First-principles data

Formula  Space group  Case  Method  Remark  Result  experiment
2H-molybdenum(IV) telluride  -  sheet, 3L  rev-vdW-DF2  -  average nearest-neighbor distance ⟨dNN⟩ 2.730 Å; separation of the outermost nuclei along the surface normal 17.70 Å; average layer-to-layer distance 7.034 Å  -
ordered Si0.75Ge0.25O2  C2/m  -  DFT-PBEsol  -  average distance between Si and its 6 nearest neighbours 1.788 Å  -
YSc2N3  I4/mmm  (110) surface, 6.9 Å film  DFT-PBEsol  -  ionization energy 3.21 eV  -
vacancy-ordered double perovskite cesium hexabromotellurate  -  -  DFT-r2SCAN  -  electron effective mass m* 0.41 m0  -
CoFeNi  I4mm  (100) facet, thickness t = 6.2 Å  DFT-PBE  -  average nearest-neighbor distance ⟨dNN⟩ 2.405 Å; film thickness (nucleus to nucleus) 4.825 Å; closest atom–atom distance 2.347 Å  -
CaZrS3 (calcium zirconium sulfide)  Pnma  (010) facet, thickness t = 5.5 Å  HSE06@PBE  -  ionization energy 6.71 eV  -
CaOPbSr2  P4/mmm  -  MACE-MPA-0 (machine-learned potential)  -  bulk modulus B 47 GPa  -
cubic perovskite strontium tin oxide  -  -  DFT-HSE06  -  calculated VBM–CBM gap 3.02 eV  SrSnO3 (orthorhombic, Pnma): optical gap = 3.88 eV (powder, UV-Vis reflectance)
Mo2N5Nb2Ti  P3m1  -  DFT-PBE  -  lattice parameter along the a axis 2.916 Å; c-axis length 14.14 Å  -
MnSe5Zn4  R3m  -  DFT-r2SCAN  -  cell volume per atom 23.3 Å3/atom  -
AlAsGa2P2  Cm  (010) facet, thickness t = 5.9 Å  PBE0@PBE  -  calculated VBM–CBM gap 1.70 eV  -
SnSSe  Cm  -  PBE+D3(BJ)  -  lattice parameter along the a axis 13.52 Å; b-axis lattice constant 3.753 Å; c-axis length 8.748 Å  -
Hf2S3Se3Zr  Cm  sheet, 1 ML  PBE+D3(BJ)  -  formation energy per atom -1.42 eV per atom  -
PtPdCu2  C2/m  (010) surface, 6.8 Å film  DFT-PBE  -  workfunction 4.57 eV  -
dhcp aluminium  P6_3/mmc  neutral monovacancy (site 1 of 2), 36 atoms per supercell  DFT-PBEsol  -  DOS within ~0.4 eV of EF 0.426 states/eV per atom  -
Ni3Pd  Pmmm  -  DFT-PBEsol  -  DOS within ~0.2 eV of EF 1.655 states/eV per atom; electron spin polarization in an energy window around EF -78.69 %; Hill-averaged shear modulus GH 87.34 GPa; isotropic Young's modulus in the Voigt–Reuss–Hill (VRH) scheme 231.0 GPa; largest local spin magnetic moment μ_spin 0.698 μB  -
GeSi3  R3m  (11-20) surface, 7.8 Å film, hydrogen-capped  DFT (LDA)  -  ionization energy 4.77 eV  -
GeSi4Sn  Imm2  (010) facet, H-passivated thin film, t = 8.1 Å  DFT-PBE  -  ionization energy 4.51 eV  -
Pb3S2Se  P-3m1  (10-10) facet, thickness t = 11.0 Å  RPBE  -  E_vac − E_CBM 3.84 eV  -
LiPd3  Pm-3m  (111) facet, thickness t = 6.7 Å  DFT-PBE  -  DOS within ~0.2 eV of EF 1.144 states/eV per atom  -
BiMg2O12Sb3  Cmm2  -  DFT-PBEsol  -  cell volume per atom 11.7 Å3/atom  -
MoSi2 (moly disilicide)  -  (100) film, thickness ~8 Å, V replacing the outermost Mo atoms  DFT-PBEsol  -  magnetization M 0.19 μ_B/atom  -
γ-indium(II) selenide  -  sheet, 3L  PBEsol+D3(BJ)  -  ionization energy 5.32 eV  -
As5Ga6P  P3m1  neutral missing arsenic atom (site 2 of 5), 36 atoms per supercell  DFT-r2SCAN  doubtful: the moment doesn't fit the electron count, so bands are partly filled on this k-mesh  net μ_spin per cell 0.870 μB; largest local spin magnetic moment μ_spin 0.091 μB  -
ordered LuAl0.5Ga0.5B4  Amm2  -  PET-OMAD-S (machine-learned potential)  -  cell volume per atom 9.7 Å3/atom  -
ordered NbW0.5Mo0.5  Cmmm  (010) facet, thickness t = 4.5 Å  DFT-r2SCAN  -  DOS within ~0.2 eV of EF 1.031 states/eV per atom  -
Cd3Mg2O6Zn  Cm  -  SevenNet-l3i5 (machine-learned potential)  -  cell volume per atom 14.5 Å3/atom  -
ordered AlAs0.5Sb0.5  Cm  -  revPBE  -  electron effective mass m* 0.33 m0  -
quartz-type germanium oxide  -  -  PBEsol0  -  calculated VBM–CBM gap 6.00 eV  band gap = 6.6 eV (hexagonal, quartz type)
nickeline (nickel monoarsenide)  -  (11-20) facet, thickness t = 5.5 Å  DFT-PBE  -  surface energy 1.00 J m⁻²  -
HfTiS2Se2  Pm  sheet, 1 layer  PBE+D3(BJ)  -  energy of cleavage 0.45 J m⁻²  -
face-centered cubic titanium  -  (110) facet, thickness t = 7.2 Å  DFT-PBEsol  -  calculated VBM–CBM gap 0.00 eV  bulk Ti (hexagonal): band gap = 0 eV (a metal, no gap)